Computed values

[r2SCAN on r2SCAN+rVV10 geometries] a free-standing (100) film of 8 cation layers cut from anatase (I41/amd) TiO2, at -2% biaxial strain, bare (remark: not checked against measurements; these methods wrongly put other TiO2 phases below rutile): energy relative to the bulk rutile (P42/mnm) phase without strain = 192.7 meV per cation, energy of the equally strained crystal that it was cut from relative to the bulk rutile (P42/mnm) phase without strain = -7.1 meV per cation